## Al8 C2 O1 S7 (Cm), +1.5% biaxial strain in (010), no Poisson relaxation
PBEsol results
theoretical bandgap: 1.90 eV

## Ge3 Ir1 Sr1 (I4mm), uniaxial strain ε = +0.75% along [110]
MACE-MPA-0 (machine-learned potential) results
energy relative to the unstrained structure: 0.281 meV per atom
uniaxial tensile stress (negative in compression): 0.576 GPa

## perovskite YScO$_{3}$, uniaxial strain ε = -2% along [001]
GW (G0W0@r²SCAN) results
theoretical bandgap: 6.87 eV
experimental value: YScO3 (phase not stated): band gap = 5.8 eV (film, co-sputtered on Ge)

## Bi2Se3 (P-421c)
HSE06 results
theoretical bandgap: 1.43 eV
experimental value: Bi2Se3 (tetradymite, R-3m): band gap = 0.27 eV (298 K)

## Pb3SnTe4 (C2/m), +1% biaxial strain in the (001) plane
PBEsol results
volume: 33.3 Å³ per atom

## Na2AlNiO4 (P2/m), at 4 GPa
PBEsol results
remark: not the ground state
net magnetic moment μ: 0.00 μB per atom

## Au1 Ni1 Sn1 (I4/mmm)
MACE-MPA-0 (machine-learned potential) results
volume: 17.8 Å³ per atom

## Se6 Sn1 Ta3 Te2 (P3m1), at 4.5 gigapascals
r²SCAN+rVV10 results
volume: 22.3 Å³ per atom

## Cu2 Ni1 O4 Sn1 (P2/m), all spins aligned parallel
AM05+U results
largest atomic spin magnetic moment: 1.765 μB

## Al2 Ga1 Sb3 (P3m1), P3m1 configuration, 17% heteroatomic pairs
r²SCAN+D4 results
volume: 29.0 Å³ per atom

## S1 Se1 Si1 (P2$_{1}$/c), uniaxial strain ε = +2% along [001]
rev-vdW-DF2 results
remark: doubtful: two programs disagree under rev-vdW-DF2
effective mass of electrons: 0.65 m_e

## Bi3 In5 S3 (Pmm2)
AK13 results
remark: doubtful
refractive index at 589 nm: 3.425

## Ba3 Ge2 O6 Sr1 (P$\bar{3}$m1), (10$\bar{1}$0) plane strained biaxially by +1%
rMS-RPBEl results
theoretical bandgap: 2.53 eV

## Co1 Ni2 Ru5 (I4/mmm)
SCAN results
net magnetic moment μ: 0.26 μB per atom

## Au3 Na1 Te4 Zr1 (Ima2)
SevenNet-l3i5 (machine-learned potential) results
volume: 32.3 Å³ per atom

## CaNi2Sb2 (I4/mmm)
HSE06 results
remark: doubtful: it includes the strain energy of another functional's geometry
ΔE$_{f}$: -0.57 eV/atom